Computed values

Crystal & Symmetry & Case & Theory & net spin moment [μB/atom] \\
\hline
TaMnPt2 & I4/mmm & (100) surface, 5.8 Å film & BEEF-vdW & 0.8 \\